InP, Na migration by the interstitial mechanism, zinc-blende, charge +1
functional: DFT (r2SCAN)
migration energy Em for 3D transport: 0.90 eV